wurtzite Al₀.₆₇Sc₀.₃₃N containing 8.33 at.% indium relative to total cations, no applied stress, one SQS realization with cell contents Al₂₈Sc₁₆In₄N₄₈ | hybrid DFT (HSE06) (remark: the same calculation in r2SCAN+rVV10 missed its lab check) | squared thickness-mode coupling factor k_t²: 18.5 %
O-doped wurtzite Al₀.₇₅Sc₀.₂₅N with O on 6.25% of anion sites and charge-compensating vacancies on 2.08% of cation sites, film orientation (0001), -2% biaxial strain, Al₃₅Sc₁₂N₄₅O₃ simulation cell, one quasi-random structure | DFT (r2SCAN) (remark: the same calculation in r2SCAN+rVV10 missed its lab check) | squared thickness-mode coupling factor k_t²: 7.3 %
Al₀.₆₇Sc₀.₃₃N (wurtzite, compensated vacancies, cation sites 2.08% vacant, N sites 2.08% vacant), no applied stress, one SQS realization with cell contents Al₃₁Sc₁₆N₄₇ | hybrid DFT (HSE06) (remark: the same calculation in r2SCAN+rVV10 missed its lab check) | squared thickness-mode coupling factor k_t²: 24.0 %
wurtzite GaN co-doped with Zn (25% of cation sites) and Nb (12.5% of cation sites), no applied stress, one SQS realization with cell contents Ga₃₀Zn₁₂Nb₆N₄₈ | DFT (LDA) (remark: not checked against measurements) | squared thickness-mode coupling factor k_t²: 3.5 %
wurtzite AlN containing 8.33 at.% boron relative to total cations, film orientation (0001), -2% biaxial strain, Al₄₄B₄N₄₈ simulation cell, one quasi-random structure | r2SCAN+rVV10 (remark: this method missed its lab check) | squared thickness-mode coupling factor k_t²: 2.3 %
wurtzite GaN doped with Sc (50% of all cation sites), with the dopants restricted to alternating c-planes, Ga₂₄Sc₂₄N₄₈ supercell, cell shape and volume relaxed to zero stress | r2SCAN+rVV10 (remark: not checked against measurements) | squared thickness-mode coupling factor k_t²: 10.0 %
wurtzite GaN co-doped with Mg (8.33% of cation sites) and Zr (8.33% of cation sites), film orientation (0001), 0% biaxial strain, Ga₄₀Mg₄Zr₄N₄₈ simulation cell, one quasi-random structure | DFT (LDA) (remark: not checked against measurements) | squared thickness-mode coupling factor k_t²: 4.5 %
wurtzite AlN carrying Be on the cation sublattice at 2.08% site occupancy and O on the anion sublattice at 2.08% site occupancy, no applied stress, one SQS realization with cell contents Al₄₇BeN₄₇O | DFT (LDA) (remark: the same calculation in r2SCAN+rVV10 missed its lab check) | squared thickness-mode coupling factor k_t²: 8.2 %
wurtzite AlN containing 8.33 at.% indium relative to total cations, film orientation (0001), +3% biaxial strain, Al₄₄In₄N₄₈ simulation cell, one quasi-random structure | DFT-PBEsol (remark: the same calculation in r2SCAN+rVV10 missed its lab check) | squared thickness-mode coupling factor k_t²: 15.2 %
w-Al₀.₇₅Sc₀.₂₅N with 6.25% Zr and 2.08% compensating vacancies on the cation sublattice, film orientation (0001), 0% biaxial strain, Al₃₂Sc₁₂Zr₃N₄₈ simulation cell, one quasi-random structure | DFT-PBEsol (remark: the same calculation in r2SCAN+rVV10 missed its lab check) | squared thickness-mode coupling factor k_t²: 23.3 %
wurtzite GaN containing 33.3 at.% scandium relative to total cations, film orientation (0001), +1% biaxial strain, Ga₃₂Sc₁₆N₄₈ simulation cell, one quasi-random structure | r2SCAN+rVV10 (remark: not checked against measurements) | squared thickness-mode coupling factor k_t²: 14.6 %
wurtzite ZnO containing 33.3 at.% magnesium relative to total cations, film orientation (0001), +1% biaxial strain, Zn₃₂Mg₁₆O₄₈ simulation cell, one quasi-random structure | DFT-PBEsol (remark: not checked against measurements) | squared thickness-mode coupling factor k_t²: 14.9 %